Computed values

## Sb2STe2, two-dimensional (2D) nanosheet
rSCAN results
remark: doubtful
ionization energy: 5.63 eV

## Au5MgSr(100) slab (I-4m2, no. 119), thickness t = 14.3 Å
HSE12 results
calculated band-gap energy: 0.00 eV

## SrSiAs2 (I-42d, no. 122)
HSE06 results
enthalpy of formation: -0.71 eV atom⁻¹

## Cd5ZnS2Te4 (P1), P substituting for Te (site 3 of 4), 1 in 8
SCAN+rVV10 results
remark: doubtful: it includes the strain energy of another functional's geometry
energy of substitution: 1.35 eV

## Ba2F2BrI (P4mm), S substituting for Br, 1 in 4
LDA results
net spin magnetization integrated over the cell: 1 Bohr magnetons

## AlGaGe, (110)-oriented film, thickness: approx. 11 Å, indexing: ordered cell, substitution: Mg for outermost Al
HSE06 results
calculated band-gap energy: 0.00 eV

## InAuCo(11-20) slab (P3m1, no. 156), thickness t = 8.9 Å
HSEsol results
work function: 4.54 eV

## InSnO3 (P-31m)
HSE06 results
median of the energy distribution of optical transitions: 8.380 eV

## Al5AsSb4 (I-4, no. 82), Te at the Sb position (TeSb), 1 out of 16
PET-OMat-S (machine-learned potential) results
energy of substitution: -0.18 eV

## Sn4Si2Ge5N (P1, no. 1), pair in the middle configuration
r2SCAN results
minimum distance between the two nitrogen atoms: 2.867 Å

## V2AgO6 (P-1), (110) surface, 9.9 Å film
HISS results
maximum site-projected spin moment: 0.609 Bohr magnetons

## Zn5NiSc6(010) slab (Cmmm, no. 65), thickness t = 20.8 Å
HISS results
density of states within about 0.2 eV of the Fermi energy: 0.507 states/eV per atom

## Au3Ga2Al (Pmmn), (001) surface, 5.2 Å film
HSE06 results
remark: doubtful: it includes the strain energy of another functional's geometry
surface energy γ: 0.65 J/m^2

## Nb2V2C3Si (P3m1, no. 156)
PET-OMat-S (machine-learned potential) results
elastic stiffness coefficient c44: 166.0 GPa
Hill-averaged Poisson ratio: 0.244

## LaScO3 (lanthanum scandate) (P2_1/m, no. 11), (001) slab, thickness t = 19.2 Å
LDA results
EA: 2.24 eV

## ZnNi6Ta (P-6m2, no. 187), Au at the Zn position (AuZn), 1 out of 6
PET-OMat-S (machine-learned potential) results
energy of substitution: 0.95 eV